Simulation summary

Within rev-vdW-DF2, CH3OH adsorbed on Rh(211) precovered with 1.7 (Cp) per nm² (1.78 nm² cell) (remark: the search may have missed a lower arrangement of the layer) is found to have a net charge of the adsorbed species by Bader analysis of 0.00 e, a work function shift upon adsorption of -0.11 eV and a highest harmonic vibrational frequency of the adsorbate of 3265 cm-1.